First-principles data

compound & symmetry & theory & atomic volume [Å³/atom] \\
\hline
Hf3TiAl2C2 & P-6m2 & PET-MAD-S 1.6 (machine-learned potential) & 15.8 \\